Lu2SeS2 [Immm]; r²SCAN+rVV10; magnetic moment: 0.00 Bohr magnetons per atom